HfCl4 adsorbed on a full inhibitor layer of butanethiol (bound by BuSH + OH* → C4H9S* + H2O; 3.0 per nm²) on hydroxylated m-ZrO2(-111), bridging OH coverage 4.5 nm⁻² (1.33 nm² supercell) was studied in transition-state theory on optB88-vdW//r2SCAN+rVV10 (remark: not checked against measurements; with estimated vibrations), where its activation energy for molecular desorption from the Arrhenius equation at 250 °C equals 2.25 eV, its base-10 logarithm of the rate constant for desorption of the intact molecule in s⁻¹ at 150 °C equals -9.6, its base-10 logarithm of the rate constant for desorption of the intact molecule in s⁻¹ at 250 °C equals -4.4 and its base-10 logarithm of the rate constant for desorption of the intact molecule in s⁻¹ at 350 °C equals -1.0. HfCl4 adsorbed on a full inhibitor layer of 3-hexyne (bound by hexyne + H* → C6H11*; 2.7 per nm²), less one molecule per cell, on amorphous MoO3 slab with a surface OH density of 4.1 per nm², modeling the native oxide on molybdenum (1.46 nm² supercell) was studied in transition-state theory on rev-vdW-DF2//r2SCAN+rVV10 (remark: not checked against measurements; one patch of a glass that a learned potential made; with estimated vibrations), where its activation energy for molecular desorption from the Arrhenius equation at 250 °C equals 0.85 eV, its base-10 logarithm of the rate constant for desorption of the intact molecule in s⁻¹ at 150 °C equals 7.6, its base-10 logarithm of the rate constant for desorption of the intact molecule in s⁻¹ at 250 °C equals 9.6 and its base-10 logarithm of the rate constant for desorption of the intact molecule in s⁻¹ at 350 °C equals 10.9. Within transition-state theory on optB88-vdW//r2SCAN+rVV10, bis(cyclopentadienyl)dimethylhafnium adsorbed on a full inhibitor layer of butanethiol (bound by BuSH + OH* → C4H9S* + H2O; 3.3 per nm²) on amorphous HfO2 with 6.7×10¹⁴ OH/cm² (1.19 nm² supercell) (remark: not checked against measurements; one patch of a glass that a learned potential made; with estimated vibrations) is found to have an activation energy for molecular desorption from the Arrhenius equation at 250 °C of 0.81 eV, a base-10 logarithm of the rate constant for desorption of the intact molecule in s⁻¹ at 150 °C of 8.1, a base-10 logarithm of the rate constant for desorption of the intact molecule in s⁻¹ at 250 °C of 9.9 and a base-10 logarithm of the rate constant for desorption of the intact molecule in s⁻¹ at 350 °C of 11.2. Within transition-state theory on r2SCAN+rVV10, MoO2Cl2 adsorbed on a full inhibitor layer of bis(dimethylamino)dimethylsilane (bound by SiMe2(NMe2)2 → SiC6H17N2* + ½ H2; 1.9 per nm²), less one molecule per cell, on clean Ru(0001) surface (1.57 nm² supercell) (remark: not checked against measurements; with estimated vibrations) is found to have an activation energy for molecular desorption from the Arrhenius equation at 400 °C of 3.52 eV, a lg(A/s⁻¹) for desorption of the undissociated molecule, T = 400 °C of 17.4, a base-10 logarithm of the rate constant for desorption of the intact molecule in s⁻¹ at 250 °C of -16.6, a base-10 logarithm of the rate constant for desorption of the intact molecule in s⁻¹ at 400 °C of -9.0 and a base-10 logarithm of the rate constant for desorption of the intact molecule in s⁻¹ at 550 °C of -4.2.